First-principles data

[HSE] 4H-SiC, vacancy–F complex (V_{Si}–F_{C}), 4H polytype, charge -2, spin 1/2, on the hexagonal site of Si and the quasi-cubic site of C, about C1 symmetry, nucleus: C with 3 Si at 1.79 to 1.80 Å, 3.38 Å from the atom with the most spin: ¹³C hyperfine A-tensor eigenvalue closest to zero = 16.8 MHz, intermediate-magnitude principal value of the ¹³C hyperfine tensor = 17.1 MHz, ¹³C hyperfine principal value Azz (largest in magnitude) = 31.1 MHz, core spin-polarisation contribution to the ¹³C Fermi contact term = -4.85 MHz
[HSE] C [Fd-3m], As–vacancy pair (V_{C}–As_{C}), charge 0, spin 1/2, about C2h symmetry, nucleus: C with 4 C at 1.54 to 1.56 Å, 2.47 Å from the atom with the most spin, mean of 4 alike: ¹³C hyperfine A-tensor eigenvalue closest to zero = 4.72 MHz, intermediate-magnitude principal value of the ¹³C hyperfine tensor = 4.84 MHz, ¹³C hyperfine principal value Azz (largest in magnitude) = 10.2 MHz, core spin-polarisation contribution to the ¹³C Fermi contact term = -1.84 MHz